At the PBE level, Mn2SO4 (P2/c) shows a calculated band gap of 0.37 eV.
According to AM05, CuMgO3 (R-3) has a calculated band gap of 0.00 eV.
In the lab, unstrained LaGaO3 (orthorhombic perovskite, Pnma) shows a band gap of 4.4 eV. At the PBE level, lanthanum gallium oxide (Imma) (uniaxial strain ∥ [001]: +1.5%, transverse dimensions constant) shows a calculated band gap of 3.00 eV.
At the HSE06 level, Ba3Zr2TiO9 (P4/mmm) (+1% uniaxial strain along [110], other dimensions held) shows a calculated band gap of 3.22 eV.